Calculated properties

YSiBO5 (P31) was studied in r²SCAN, where its occupation n_2p per O atom equals 5.0 and its occupied O 2p band centre relative to the VBM equals -3.10 eV. Within HSE, monoclinic BaSnTe$_3$ (C2/m) is found to have a calculated smallest direct gap of 1.14 eV, a calculated E$_g$ (with SOC) of 0.92 eV and a calculated direct gap E$_g$,dir with spin-orbit coupling included of 0.92 eV. Th4GeTe4 (C2/m) was studied in r2SCAN+rVV10, where its Th-6d N(E$_F$) per eV per Th atom equals 0.59, its Th-5f N(E$_F$) per eV per Th atom equals 0.24, its Ge-4s N(E$_F$) per eV per Ge atom equals 0.002, its Ge-4p N(E$_F$) per eV per Ge atom equals 0.054, its Te-5s N(E$_F$) per eV per Te atom equals 0.003 and its Te-5p N(E$_F$) per eV per Te atom equals 0.062. Within r²SCAN, monoclinic Mg$_2$CoGe$_2$ (C2/m) is found to have a Co-3d N(E$_F$) per eV per Co atom of 0.83, a Ge-4s N(E$_F$) per eV per Ge atom of 0.027 and a Ge-4p N(E$_F$) per eV per Ge atom of 0.31.